Calculated properties

* Rh₃S₈ (R3̄): r2SCAN meta-GGA states at the Fermi level per eV per atom of its element (Rh 4d) 0.78, states at the Fermi level per eV per atom of its element (S 3p) 0.20
* Cu₁₀GaAl₆ (P3̄1m): r2SCAN meta-GGA formation energy -0.14 eV per atom
* Nb₁₂Ga₃Sn (Pmmm): r2SCAN meta-GGA states at Fermi level with spin-orbit coupling 1.34 per eV per atom
* CsHF (I4/mmm): r2SCAN+rVV10 shifted to the HSE06 gap refractive index at 589 nm (across c) 1.47, refractive index at 589 nm (along c) 1.51
* SrLa2Ru (R-3m): r2SCAN meta-GGA mean Bader basin volume (Sr) 51.0 Å³, mean Bader basin volume (La) 35.3 Å³, mean Bader basin volume (Ru) 32.6 Å³
* Ta₂NbW₂Mo₄ (C2/m): r2SCAN meta-GGA shear modulus 113 GPa, Young's modulus 297 GPa, Poisson ratio 0.31, density 13.6 g/cm³, hydrostatic bulk modulus 257 GPa, universal anisotropy index 0.21
* BaSr₃Ir (Pmn2₁): r2SCAN+rVV10 mean Bader basin volume (Ba) 44.9 Å³, mean Bader basin volume (Sr) 40.4 Å³, mean Bader basin volume (Ir) 59.7 Å³
* CaLaY₂S₄ (P2/m): r2SCAN meta-GGA states at the Fermi level 0.41 per eV per atom